Calculated properties

Calculations on YGaTe (P4/nmm) with r2SCAN+rVV10 yield a mass density of 6.16 g/cm³, an energy above the convex hull of competing phases of 237 meV per atom, an E_coh of 4.26 eV/atom and a N(E_F) of 0.36 per eV per atom.
With r2SCAN+rVV10, we obtain for Cs2HfS3 (Cmcm, no. 63) a mass density of 4.57 g/cm³, an energy above the convex hull of competing phases of -85 meV per atom and an E_coh of 4.70 eV/atom.